orthorhombic CdHgZnTe3 in Imm2, #44, +1.5% equibiaxial strain in (001)
functional: GLLB-SC
electron effective mass: 0.04 m₀

rhombohedral InAlMgO4 in R3m, #160, strained +3% in shear between [11-20] and [0001]
functional: LDA
electron effective mass: 0.32 m₀

trigonal MgZn5O6 in P3m1, #156, +1.6% equibiaxial strain in (10-10)
functional: PBE
remark: doubtful: the differences between the cells may be largely numerical noise or rounding
electron effective mass: 0.17 m₀

tetragonal Ba2ZrSnO6 in P4/mmm, #123
functional: PBE
electron effective mass: 0.39 m₀

HfO2 in Pca21, -1% uniaxial strain along [100]
functional: PBEsol
electron effective mass: 2.12 m₀

MgZn2O3 in P3m1, -1.5% biaxial strain in the (10-10) plane
functional: PBE
electron effective mass: 0.23 m₀

cubic PbHfO3 in Pm-3m
functional: LDA
electron effective mass: 0.27 m₀

triclinic Y2Ga2AlInN6 in P1, #1
functional: SCAN
electron effective mass: 0.38 m₀